| crystal | symmetry | method | result |
|---|---|---|---|
| Mo2RuSe4 | P-1 | DFT (r2SCAN) | shear modulus 31.2 GPa; Young's modulus 76.9 GPa; Poisson ratio 0.23; density 6.64 g/cm³; hydrostatic bulk modulus 47.3 GPa; universal anisotropy index 2.0 |
| Hg3O2Cl2 | P2_1/c | DFT (r2SCAN) | mean Bader basin volume (Hg) 20.5 Å³; mean Bader basin volume (O) 12.3 Å³; mean Bader basin volume (Cl) 26.4 Å³ |
| Fe3Ti3Ge2Si | P-62m | DFT (r2SCAN) | formation energy -0.6 eV per atom |
| Zn3NiSc | Pm-3m | DFT (r2SCAN) | states at the Fermi level 0.50 per eV per atom |
| La8P3Se4S | R-3m | r²SCAN+rVV10 | calculated band gap 0.0 eV |
| Ti4C2BiS | P-6m2 | DFT (r2SCAN) | electrons per atom (filled shells, Bi 6p) 3.5; band centre from the Fermi level (filled shells, Bi 6p) -4.07 eV; electrons per atom (filled shells, S 3p) 4.7; band centre from the Fermi level (filled shells, S 3p) -5.07 eV |
| W2O2Te3Se4Cl8 | Cc | r²SCAN+U+rVV10 | electrons per atom (filled shells, W 5d) 3.5; band centre from the valence band top (filled shells, W 5d) -4.80 eV; electrons per atom (filled shells, O 2p) 4.7; band centre from the valence band top (filled shells, O 2p) -5.23 eV; electrons per atom (filled shells, Te 5s) 1.9; band centre from the valence band top (filled shells, Te 5s) -11.34 eV |
| Ca3CuIn3Si2 | P-62m | DFT (r2SCAN) | interband ε2 (3 eV) 14; interband ε2 (5 eV) 5.0 |